DFT results

CH$_{3}$-functionalized amorphous SiO$_{2}$ (4.1 Si-CH$_{3}$ per nm²), one impact of a neutral 25 eV Xe atom, incident along the surface normal, path 0.98 Å from H at 1.2 Å above the top and 1.54 Å from H at 1.4 Å above the top, substrate at 0 K, depths relative to the highest host atom, positive downward by r2SCAN molecular dynamics (remark: one trajectory, not a mean; a learned potential made the glass) => distance between the projectile and the closest atom at time 77.5 fs 2.26 Å, distance between the projectile and the closest atom at time 226.7 fs 3.09 Å, distance between the projectile and the closest atom at time 437.9 fs 3.03 Å, distance between the projectile and the closest atom at time 639.8 fs 3.14 Å, distance between the projectile and the closest atom at time 882.4 fs 2.88 Å
uncovered Al(111) substrate, one impact of a neutral 25 eV Ar atom, perpendicular incidence, nominal impact point 0.1 Å from the topmost Al, incidence axis 0.10 Å from Al in the top layer and 1.54 Å from Al 2.5 Å below that layer, T$_{s}$ = 0 K, depth zero at the host's topmost atom and increasing into the bulk by r2SCAN molecular dynamics (remark: one trajectory, not a mean) => distance between the projectile and the closest atom at time 68.5 fs 2.98 Å, distance between the projectile and the closest atom at time 111.9 fs 3.28 Å, distance between the projectile and the closest atom at time 154.7 fs 3.45 Å, distance between the projectile and the closest atom at time 197.6 fs 3.42 Å, distance between the projectile and the closest atom at time 256 fs 3.85 Å, distance between the projectile and the closest atom at time 283.3 fs 4.10 Å
uncovered W(110) substrate, one impact of a neutral 25 eV Kr atom, normal impact, in-plane distance from the aim point 0.87 Å for outermost-layer W and 0.84 Å for W at depth 2.1 Å, sample at 0 K, depths referenced to the topmost host atom, negative outward by r2SCAN molecular dynamics (remark: one trajectory, not a mean) => distance between the projectile and the closest atom at time 1.3 fs 4.39 Å, distance between the projectile and the closest atom at time 9.8 fs 3.76 Å, distance between the projectile and the closest atom at time 18.4 fs 3.13 Å, distance between the projectile and the closest atom at time 27 fs 2.51 Å, distance between the projectile and the closest atom at time 36.2 fs 1.94 Å, distance between the projectile and the closest atom at time 42.9 fs 1.73 Å
Si0.5Ge0.5(100)-(2×1), with one Cl on each dimer atom, one impact of a neutral 15 eV Ar atom, incident along the normal, on a line that passes 0.53 Å from Cl 2.0 Å above the top and 1.22 Å from Ge at the top, slab at 0 K, depths below the host's highest atom, negative above it by r2SCAN molecular dynamics (remark: one trajectory, not a mean) => distance between the projectile and the closest atom at time 60.1 fs 2.69 Å, distance between the projectile and the closest atom at time 74.8 fs 2.58 Å, distance between the projectile and the closest atom at time 92.8 fs 2.61 Å, distance between the projectile and the closest atom at time 107.8 fs 2.88 Å, distance between the projectile and the closest atom at time 137.8 fs 3.70 Å, distance between the projectile and the closest atom at time 152.8 fs 4.13 Å
WSe$_{2}$ monolayer, one impact of a neutral 50 eV Ar atom, incidence angle 0°, b = 1.12 Å from the topmost Se and b = 1.16 Å from W 1.7 Å below the top, T$_{slab}$ = 0 K, depth below the uppermost host atom, negative above by r2SCAN molecular dynamics (remark: one trajectory, not a mean) => distance between the projectile and the closest atom at time 0.8 fs 3.84 Å, distance between the projectile and the closest atom at time 5 fs 3.22 Å, distance between the projectile and the closest atom at time 9.2 fs 2.62 Å, distance between the projectile and the closest atom at time 13.5 fs 2.07 Å, distance between the projectile and the closest atom at time 18.1 fs 1.64 Å, distance between the projectile and the closest atom at time 20.2 fs 1.56 Å
initially bare Si(100), with buckled dimers (p(2×2)), after adding 10.2 Cl per nm², one impact of a neutral 15 eV Ar atom, incident along the normal, aimed at a point 0.1 Å from the highest atom, which is Cl, on a line that passes 0.10 Å from Cl 1.0 Å above the top and 1.68 Å from Si at the top, slab at 0 K, depths below the host's highest atom, negative above it by r2SCAN molecular dynamics (remark: one trajectory, not a mean) => distance between the projectile and the closest atom at time 1.3 fs 3.69 Å, distance between the projectile and the closest atom at time 8.9 fs 3.04 Å, distance between the projectile and the closest atom at time 16.7 fs 2.41 Å, distance between the projectile and the closest atom at time 25.3 fs 1.89 Å, distance between the projectile and the closest atom at time 27.5 fs 1.84 Å, distance between the projectile and the closest atom at time 66.9 fs 3.42 Å
β-Si$_{3}$N$_{4}$ (0001) face with 6.0 F/nm² plus 6.0 NH/nm², one impact of a neutral 25 eV Ar atom, target at 0 K, bombarded at normal incidence, line of incidence 0.15 Å from H (0.7 Å above the surface) and 0.52 Å from N (0.2 Å deep), depth zero at the highest host atom, negative on the vacuum side by r2SCAN molecular dynamics (remark: one trajectory, not a mean) => distance between the projectile and the closest atom at time 40.6 fs 2.10 Å, distance between the projectile and the closest atom at time 74 fs 2.02 Å, distance between the projectile and the closest atom at time 102.5 fs 2.53 Å, distance between the projectile and the closest atom at time 123.4 fs 2.49 Å, distance between the projectile and the closest atom at time 161 fs 2.87 Å, distance between the projectile and the closest atom at time 178.7 fs 3.02 Å
initially bare monoclinic HfO2(-111), after adding 10.7 HF per nm², one impact of a neutral 25 eV Ar atom, incident along the normal, on a line that passes 1.26 Å from H 0.3 Å below the top and 1.79 Å from F 0.2 Å below the top, slab at 0 K, depths below the host's highest atom, negative above it by r2SCAN molecular dynamics (remark: one trajectory, not a mean) => distance between the projectile and the closest atom at time 1.2 fs 3.11 Å, distance between the projectile and the closest atom at time 7.1 fs 2.53 Å, distance between the projectile and the closest atom at time 13 fs 1.99 Å, distance between the projectile and the closest atom at time 19.1 fs 1.60 Å, distance between the projectile and the closest atom at time 25.6 fs 1.71 Å, distance between the projectile and the closest atom at time 32.8 fs 1.75 Å